First-principles data

PBEsol gives Na2Nb2As2O in I4/mmm a volume of 18.7 Å³ per atom.